Calculated properties

r²SCAN predicts that the (100) facet of LaRhGa (P4/nmm) (10.7 Å film) has an average nearest-neighbor distance ⟨dNN⟩ of 2.643 Å, a slab thickness d between the centres of the outermost atoms of 9.101 Å and a minimum atomic pair distance r_min of 2.504 Å.

rVV10 gives Nb3Cu (Pm-3n) a V/N of 17.1 Å³/atom.

PBEsol predicts that LaO2 (Immm) has a V/N of 16.1 Å³/atom.

r2SCAN+rVV10 predicts that NiCu2Sn4 (R-3m) has a D(E) averaged from about 0.2 eV below to about 0.2 eV above EF of 0.366 states/eV per atom.